1. trigonal PoSbBr (P3m1), sheet, 1 layer: TPSS (remark: doubtful: it includes the strain energy of another functional's geometry) energy of formation -0.3 eV/atom
2. monoclinic RhNbSe2Te2 (Pm): HSE06+D3(BJ) (remark: doubtful: it includes the strain energy of another functional's geometry) energy of formation -0.7 eV/atom
3. orthorhombic Ga4AlPSb4 (Imm2): PBEsol energy of formation -0.2 eV/atom
4. tetragonal Ti3VCo4 (P4/mmm): r2SCAN energy of formation -0.4 eV/atom
5. trigonal Ag3AlGa2S6 (P31m): HSE06 energy of formation -0.6 eV/atom
6. CaB2N3H13 (P21/c): PBEsol+D3(BJ) (remark: doubtful: it includes the strain energy of another functional's geometry) energy of formation -0.5 eV/atom
7. MnFe5Ni4 (Pmmm): LDA (remark: doubtful: it includes the strain energy of another functional's geometry) energy of formation 0.0 eV/atom
8. triclinic ZnCdSnGeAs4 (P1): r2SCAN+rVV10 (remark: doubtful: it includes the strain energy of another functional's geometry) energy of formation -0.2 eV/atom
9. rhombohedral Sr2AuAl (R3m): PBEsol energy of formation -0.5 eV/atom
10. monoclinic Mg2MnCl6 (C2/m): HSE06 (remark: doubtful: it includes the strain energy of another functional's geometry) energy of formation -1.9 eV/atom
11. tetragonal Ti2Pd2AlSb (I-42d): PBEsol energy of formation -0.6 eV/atom
12. Sr2MgIr4Sn3 (P-4m2): r2SCAN energy of formation -0.5 eV/atom
13. monoclinic Pt2Pd2Ni5 (C2/m): PET-OMat-S (machine-learned potential) energy of formation 0.0 eV/atom
14. cubic Hf4Ni7PdSn4 (P-43m): PET-OMat-S (machine-learned potential) energy of formation -0.5 eV/atom
15. orthorhombic CsFe2SbP (Cmcm): TM (remark: doubtful: it includes the strain energy of another functional's geometry) energy of formation -0.2 eV/atom
16. monoclinic Mg2Zn2Se3Te (Cm): r2SCAN+D3(BJ) energy of formation -1.0 eV/atom
17. BaCa2Zn11 (Immm): SevenNet-0 (machine-learned potential) energy of formation -0.2 eV/atom
18. monoclinic Mg2Cd3ZnTe6 (Cm): PBEsol energy of formation -0.5 eV/atom
19. monoclinic B7N4P3 (Cm): rVV10 energy of formation -0.4 eV/atom
20. Li4Hf3TiRh4Pb4 (P-43m): PBEsol energy of formation -0.5 eV/atom
21. Fe8Pt2NiPd (C2/m): mBEEF (remark: doubtful: it includes the strain energy of another functional's geometry) energy of formation -0.2 eV/atom
22. tetragonal AuCu3Al2 (I4_1/amd): HSE06 (remark: doubtful: it includes the strain energy of another functional's geometry) energy of formation -0.3 eV/atom
23. PtNi5 (P4/mmm): LDA (remark: doubtful: it includes the strain energy of another functional's geometry) energy of formation 0.0 eV/atom
24. TiTa (P4/mmm): PBEsol energy of formation 0.1 eV/atom